Q: What does DFT-HSE06 give for AlB5N6 (Cm, no. 8)?
A: The calculated maximum bandgap in the neighbourhood of the Fermi energy is 3.738 eV and the calculated energy gap between occupied and unoccupied states is 3.738 eV.

Q: What does DFT-PBEsol give for Ga3ScAl2N6 (P31m, no. 157)?
A: The calculated maximum bandgap in the neighbourhood of the Fermi energy is 2.555 eV and the calculated energy gap between occupied and unoccupied states is 2.555 eV.